HSE06 run on trigonal Mg₂PbS₃ [P-3m1], (0001) plane strained biaxially by -1% finished: calculated smallest direct gap = 2.772 eV
LDA run on orthorhombic Bi₂CsF₇ [Cmmm] finished: calculated smallest direct gap = 3.599 eV
HISS+SOC run on rhombohedral GeTe, applied [0001]–[1-100] shear of +0.75% finished: calculated smallest direct gap = 1.202 eV, energy relative to the unstrained cell = 0.154 meV/atom, shear stress = 0.239 GPa
HSE06 run on tetragonal BSb [P4₂/mnm] finished: calculated smallest direct gap = 1.341 eV
GAM run on orthorhombic MgTe₃Zn₂ [Imm2] finished: calculated smallest direct gap = 1.303 eV
r²SCAN+D3(BJ) run on monoclinic ordered Mo₀.₅W₀.₅Se₁.₇₅S₀.₂₅ [Cm], -0.5% [001] uniaxial strain finished: calculated smallest direct gap = 1.221 eV
DD-PBE0 run on BSF [P3m1], on the lattice of BSeF finished: calculated smallest direct gap = 6.080 eV
PBEsol run on orthorhombic ordered Ba₀.₂₅Ca₀.₇₅S [Cmmm] finished: calculated smallest direct gap = 2.015 eV
PBEsol run on Zn4SSe3 [P3m1], at 3 GPa finished: calculated smallest direct gap = 1.493 eV
r²SCAN+D3(BJ) run on monoclinic ordered Ga₀.₂₅Al₀.₇₅As₀.₅P₀.₂₅Sb₀.₂₅ [Pm], (001) plane strained biaxially by -1% finished: calculated smallest direct gap = 0.548 eV
r2SCAN run on tetragonal Cu₆Se₈TaV [P-4m2] finished: calculated smallest direct gap = 1.270 eV
DD-r²SCANH run on Ba2SrH3O3Br3 [R3], +1% uniaxial strain along [11-20] finished: calculated smallest direct gap = 7.116 eV
HSEsol run on CsK2ScP2O8 [P-3m1], +1.2% uniaxial strain along [11-20] finished: calculated smallest direct gap = 6.300 eV, energy relative to the unstrained cell = 0.877 meV/atom, uniaxial stress, positive in tension = 1.630 GPa
HISS+SOC run on tetragonal AsBa₂NSr [P4/mmm] finished: calculated smallest direct gap = 0.693 eV, hole mass (harmonic mean over directions) = 0.425 m_e
DD-RSH-CAM run on orthorhombic CaSe₃Sn₂ [Immm] finished: calculated smallest direct gap = 0.918 eV
HISS run on VTaO5 [C2/c] finished: calculated smallest direct gap = 4.766 eV
DD-RSH-CAM run on ScAlN2 [Pmmn], +3% uniaxial strain along [100] finished: calculated smallest direct gap = 2.387 eV
r2SCAN run on InNbO4 [Pnc2] finished: calculated smallest direct gap = 3.860 eV
BEEF-vdW run on tetragonal GeS₂ [I-42d], pressure: 2 GPa finished: calculated smallest direct gap = 2.646 eV
LDA run on trigonal S₂Se₄Sn₃ [P3m1] finished: calculated smallest direct gap = 0.518 eV
N12 run on cubic BeO₂ [Pa-3] finished: calculated smallest direct gap = 4.727 eV
HSE06 run on rhombohedral In₂N₅Sc₂Y [R-3m], (0001) plane strained biaxially by -0.75% finished: calculated smallest direct gap = 2.926 eV
WC run on cubic CaCdNaSb [F-43m] finished: calculated smallest direct gap = 0.252 eV
MS-PBEl run on cubic Cu₄InLa [F-43m] (remark: doubtful: the gap is so narrow that the bands may be crossed or inverted) finished: calculated smallest direct gap = 0.628 eV
HSE06 run on monoclinic B₂BaMgO₅ [C2] finished: calculated smallest direct gap = 6.522 eV
HSE06 run on cubic AlIrLiTa [F-43m] finished: calculated smallest direct gap = 2.079 eV, hole mass (harmonic mean over directions) = 0.311 m_e
DD-r²SCANH run on cubic ordered MgS₀.₂₅Se₀.₇₅ [Pm-3m], -1.5% strain along the [001] axis, no transverse cell relaxation finished: calculated smallest direct gap = 3.411 eV
PBEsol run on Sr4Ti3O10 [I4/mmm], +0.5% biaxial strain in the (001) plane finished: calculated smallest direct gap = 2.146 eV
PBEsol run on tetragonal BeS₂Zn [I-42d] finished: calculated smallest direct gap = 2.973 eV
r²SCAN+rVV10 run on trigonal HfS₃Se₅Sn₃ [P3m1] finished: calculated smallest direct gap = 1.254 eV
HISS run on monoclinic AuCl₃Pb [Pm], in the AgPbCl₃ lattice finished: calculated smallest direct gap = 4.885 eV
HISS run on orthorhombic Al₂AsGa₂N₃ [Cmm2] finished: calculated smallest direct gap = 0.772 eV